Computed values

According to hybrid DFT (HSE06), the PdAu2Sn2 (001) surface in C2/c (6.6 Å film) (remark: doubtful) has a density of states within about 0.2 eV of the Fermi energy of 0.300 states/eV per atom.
According to DFT (PBEsol), Au at the Pt position (Au_Pt) in Zr4PtCu in P4/mmm (1 in 4) has a substitutional energy of 0.91 eV.